Computed values

gas-phase reaction CH3CH2N(CH3)CH3 → HN(CH3)2 + C2H4 by optB88-vdW//PBE0-D3(BJ) (remark: not checked against measurements) → reaction enthalpy at 298 K 85.5 kJ/mol
the gas-phase ligand exchange SnH2(CH3)2 + SiH4 → SnH3(CH3) + SiH3CH3 by r2SCAN-D4//ωB97X-D3(BJ) (remark: not checked against measurements) → reaction enthalpy at 298 K -19.5 kJ/mol
ligand-exchange pathway from NbBr₅ + SiH₂I₂ to NbBr₄I + SiH₂BrI in the gas phase by PW6B95-D3(BJ)//ωB97X-D3(BJ) (remark: not checked against measurements) → reaction enthalpy at 298 K -4.2 kJ/mol
gas-phase abstraction reaction of IrH(PF₃)₄ with NH₂ to give Ir(PF₃)₄ and NH₃ by PW6B95-D3(BJ)//ωB97X-D3(BJ) (remark: the same calculation in ωB97M-V missed its lab check on transition metals' reaction enthalpies; strong spin-orbit coupling is left out) → reaction enthalpy at 298 K -108.7 kJ/mol
ReF₆ + CH₃CH(CH₃)OH → Re(CH₃CH(CH₃)O)F₅ + HF (protonolysis, gas phase) by r2SCAN-D4//ωB97X-D3(BJ) (remark: the same calculation in ωB97M-V missed its lab check on transition metals' reaction enthalpies; strong spin-orbit coupling is left out) → reaction enthalpy at 298 K -50.8 kJ/mol
gas-phase reaction Mo(CH₃O)₂F₄ + CH₃OH → Mo(CH₃O)₃F₃ + HF by PBE0-D3(BJ)//ωB97X-D3(BJ) (ωB97X-V for some structures) (remark: the same calculation in ωB97M-V missed its lab check on transition metals' reaction enthalpies) → reaction enthalpy at 298 K 1.5 kJ/mol
the gas-phase abstraction RhF6 + GeH3 → RhF5 + GeH3F by PW6B95-D3(BJ)//ωB97X-D3(BJ) (remark: the same calculation in ωB97M-V missed its lab check on transition metals' reaction enthalpies) → reaction enthalpy at 298 K -356.3 kJ/mol
gas-phase reaction SiClF(CH₃)₂ + HF → SiClF₂CH₃ + CH₄ by r2SCAN-D4//ωB97X-D3(BJ) → reaction enthalpy at 298 K -149.5 kJ/mol